Calculated properties

Crystal & Symmetry & Case & Functional & Remark & Result \\
\hline
gaseous SbMe2(NEtMe) & - & name: (ethylmethylamido)dimethylantimony & ωB97M-V without VV10//ωB97X-D3(BJ) & not checked against measurements & electronic contribution to the mean static polarizability 17.3 Å^3 \\
monoclinic HfO2 & P21/c & C on O's site next to W on Hf's site, charge +1, spin 1/2, on the O site with 4 Hf at a mean 2.20 Å, about C1 symmetry, nucleus: O with 3 Hf at 2.03 to 2.14 Å, 2.9 Å from the atom with the most spin & hybrid DFT (HSE06) & this charge is never the stable one & spin-up minus spin-down p occupation in the atom's PAW sphere 0.016 electrons \\
wurtzite AlN & P6$_{3}$mc, no. 186 & N$_{i}$ center, charge 0, Cs symmetry & PBEsol at r²SCAN's lattice & - & nitrogen–nitrogen bond distance in the defect centre 1.376 angstrom \\
amorphous In-Ga-O with In:Ga = 2:1 & - & O atom (neighbours Ga at 1.83 Å (which has 4 O), Ga at 1.96 Å (6 O), In at 2.16 Å (6 O)), defect-free, quenched sample 2, 1 eV broadening, energy scale calibrated to ZnO's measured peak & r²SCAN with a full core hole & such values missed their lab check; a learned potential made the glass & O K-edge XANES onset energy at σ = 0.25 Mb 532.51 eV; normalized first moment of the O K-edge XAS spectrum over 528–548 eV 538.52 eV; X-ray absorption peak energy E$_{p}$ (O K edge, 1st of 3 peaks) 534.9 eV; energy of the 2nd of 3 maxima in the oxygen K-edge X-ray absorption spectrum 539.2 eV; energy position of peak 3 of 3 in the O K-edge absorption spectrum 541.2 eV \\